DFT results

HSE06 predicts that ScPd2Ag [P4/mmm] (remark: without LO-TO splitting) has a top optical phonon of 207 cm⁻¹. PBEsol predicts that Mg2La2Ag3AuIn2 [C2] has a volume of 23 Å³ per atom. LDA predicts that Sr2IrGaN [P4/mmm] has a density of states within about 0.2 eV of the Fermi level of 0.527 states/eV per atom. r²SCAN predicts that MgCd3S2Te2 [Pm] has an energy of formation of -0.8 eV per atom. r²SCAN gives ZnNi2In [P4/mmm] (remark: without LO-TO splitting) a top optical phonon of 239 cm⁻¹. WC predicts that TaNbCo2Si2 [P-4m2] has a calculated smallest direct gap of 1.250 eV. PBEsol predicts that LaAlBr6 [Fm-3m] has an energy of formation of -1.5 eV per atom. PET-OMAD-S (machine-learned potential) predicts that Ca3ZnN2O [P4/mmm] has a bulk modulus of 90 GPa. PBEsol predicts that LaCo2Ga2B [P4/mmm] (+1.12% shear strain between [100] and [001]) has a lowest optical phonon at the zone centre (negative if imaginary) of 111.7 cm⁻¹. r²SCAN+D3(BJ)-ATM predicts that KYS2 [R-3m] (+2% biaxial strain in (11-20), no Poisson relaxation) (remark: without LO-TO splitting) has a top optical phonon of 269 cm⁻¹. AM05 predicts that Cu2ZnTiS4 [I-42m] (remark: without LO-TO splitting) has a top optical phonon of 413 cm⁻¹. PBEsol gives PbGe8Si3 [P3m1] a bulk modulus of 66 GPa. PBEsol predicts that InGaAl2O6 [R-3] (under uniaxial strain of +1% in the [0001] direction) has an energy relative to the unstrained cell of 0.828 meV/atom and a uniaxial stress, positive in tension of 2.505 GPa. r²SCAN gives MoCr7 [I4/mmm] a volume of 12 Å³ per atom. PBEsol predicts that Rh2AlSi2 [P-3m1] has a volume of 14 Å³ per atom. r²SCAN+SOC gives HgScAu2Si2 [P-6m2] a density of states within about 0.2 eV of the Fermi level of 0.292 states/eV per atom. HSE06 predicts that Ag2Al3 [I4/mmm] has a density of states within about 0.2 eV of the Fermi level of 0.223 states/eV per atom. PBEsol predicts that Pb3Si4Ge7 [R3m] has an energy of formation of 0.2 eV per atom. HSE06 predicts that TiNiGa [P-62m] (remark: doubtful: it includes the strain energy of another functional's geometry) has an energy of formation of -0.6 eV per atom. PBEsol predicts that VTa [Cmmm] has a calculated band gap of 0.0 eV. PET-OMat-S (machine-learned potential) gives Co3NiGeSi3 [R3] a shear modulus (Hill average) of 89.52 GPa, a Young's modulus (Hill average) of 232.2 GPa, an elastic constant C11 of 319.5 GPa, an elastic constant C12 of 128.3 GPa, an elastic constant C13 of 126.9 GPa and an elastic constant C33 of 310.6 GPa. r²SCAN+D3(BJ) gives CaGeIn4O8 [R3m] a calculated band gap of 1.3 eV. AM05 predicts that Ir3Ga2Al [P4/mmm] has an energy of formation of -0.6 eV per atom. PBEsol predicts that Mg3Zn4S7 [R3m] has a lowest optical phonon at the zone centre (negative if imaginary) of 35.12 cm⁻¹, a mean electronic relative permittivity of 5.202, a mean lattice thermal conductivity at 300 K of 14.73 W/(m K), a lattice thermal conductivity across the c axis at 300 K of 16.62 W/(m K), a mean lattice thermal conductivity at 300 K with a single isotope of each element of 15.42 W/(m K) and a long-wavelength refractive index (mean over directions) of 2.281.